{"compound": "hexagonal TiSe", "space_group": "P63/mmc, hexagonal", "system": "-1% uniaxial strain along [0001]", "method": "PBEsol", "mean transverse strain ε_trans [%]": 0.370}
{"compound": "ZrTiAs2", "space_group": "R-3m", "method": "PET-OMat-S (machine-learned potential)", "lowest q = 0 optical phonon frequency ν_opt (minus sign if imaginary) [1/cm]": 79.39}
{"compound": "trigonal Sr3As2", "space_group": "P-3m1, trigonal", "method": "HSE06", "remark": "doubtful: it relaxed to a cell whose proportions differ from the given one's by over 8%", "cell volume per atom [Å³/atom]": 33.7}
{"compound": "2H-BaNiO3", "space_group": "P63/mmc, hexagonal", "method": "HSE06", "calculated direct band gap [eV]": 3.193}
{"compound": "hexagonal Sr2Zn2GeSn", "space_group": "P-6m2, hexagonal", "system": "on the lattice of Ba2Zn2GeSn", "method": "r2SCAN", "remark": "doubtful", "phonon-induced electrical resistivity parallel to the basal plane at 300 K [μΩ-cm]": 81.61, "ρph(300 K) along c [μΩ-cm]": 310.9, "dimensionless electron–phonon coupling λel-ph": 0.324, "mean free path of electrons at 300 K [nm]": 5.516}
{"compound": "Cu2Al2SeTe3", "space_group": "C2", "method": "CAM-B3LYP", "cell volume per atom [Å³/atom]": 26.5}
{"compound": "K2In2Si3GeO12", "space_group": "P1", "method": "PBEsol", "remark": "doubtful: two programs disagree under PBEsol", "mh* (harmonic average over directions) [m0]": 3.330}
{"compound": "hexagonal ZnSe", "space_group": "P6222, hexagonal", "method": "HSE06+D3", "calculated bandgap [eV]": 1.72, "observed": "ZnSe (cubic, F-43m): band gap 2.8 eV"}
{"compound": "monoclinic Mg3PI3", "space_group": "Pm, monoclinic", "method": "r2SCAN", "formation energy [eV/atom]": -1.10}
{"compound": "sellaite (MgF2)", "system": "+1.5% shear strain between [001] and [110]", "method": "PET-MAD-S 1.6 (machine-learned potential)", "E_strain [meV atom⁻¹]": 0.453, "shearing stress [GPa]": 0.895}
{"compound": "tetragonal LaRuRhP2", "space_group": "I-4m2, tetragonal", "method": "SevenNet-l3i5 (machine-learned potential)", "cell volume per atom [Å³/atom]": 17.9}
{"compound": "tetragonal Mg2Cd2ZnTe5", "space_group": "I-4m2, tetragonal", "method": "PBEsol", "remark": "without LO-TO splitting", "ω_max(Γ) [1/cm]": 284}
{"compound": "rhombohedral HgCu3S3Te", "space_group": "R3m, rhombohedral", "method": "SevenNet-l3i5 (machine-learned potential)", "lowest q = 0 optical phonon frequency ν_opt (minus sign if imaginary) [1/cm]": 16.52}
{"compound": "cubic MnIrCoSi", "space_group": "F-43m, cubic", "system": "at 12 GPa", "method": "HISS", "calculated bandgap [eV]": 0.00}
{"compound": "trigonal Ba2SrAl2MoO9", "space_group": "P-3m1, trigonal", "method": "HSE06", "calculated bandgap [eV]": 2.83}
{"compound": "wurtzite BP", "space_group": "P63mc, hexagonal", "system": "+0.75% biaxial strain in the (11-20) plane", "method": "WC", "lowest q = 0 optical phonon frequency ν_opt (minus sign if imaginary) [1/cm]": 207.5}
{"compound": "MgWRh2", "space_group": "P4/mmm", "system": "+4.5% biaxial strain in the (100) plane", "method": "r2SCAN", "remark": "doubtful", "mean Fermi velocity ⟨vF⟩ [10⁵ m/s]": 4.842, "E_strain [meV atom⁻¹]": 54.27}
{"compound": "trigonal CdHgZn2Se4", "space_group": "P3m1, trigonal", "system": "+2.25% shear strain between [11-20] and [1-100]", "method": "PBEsol", "remark": "without LO-TO splitting", "ω_max(Γ) [1/cm]": 223}
{"compound": "ScAlGe", "space_group": "P-62m", "method": "r2SCAN+SOC", "DOS within ~0.2 eV of EF [states/eV per atom]": 0.391}
{"compound": "tetragonal MgZn2O3", "space_group": "I4/mmm, tetragonal", "system": "-1.6% biaxial strain in the (001) plane", "method": "r2SCAN", "strain component in the direction normal to (001) [%]": 1.669}
{"compound": "tetragonal YScAg2", "space_group": "P4/mmm, tetragonal", "method": "PBEsol", "lowest q = 0 optical phonon frequency ν_opt (minus sign if imaginary) [1/cm]": 89.66, "phonon-induced electrical resistivity parallel to the basal plane at 300 K [μΩ-cm]": 21.43, "ρph(300 K) along c [μΩ-cm]": 27.83, "dimensionless electron–phonon coupling λel-ph": 0.347, "mean free path of electrons at 300 K [nm]": 5.620}
{"compound": "rhombohedral MgLu2GeO6", "space_group": "R3, rhombohedral", "method": "revPBE0", "calculated bandgap [eV]": 6.81}
{"compound": "TaSi2C3", "space_group": "P3m1", "system": "+2% uniaxial strain along [0001]", "method": "r2SCAN", "mean transverse strain ε_trans [%]": -0.328}
{"compound": "Sr2PtSe", "space_group": "P4/mmm", "method": "PET-MAD-S 1.6 (machine-learned potential)", "cell volume per atom [Å³/atom]": 29.7}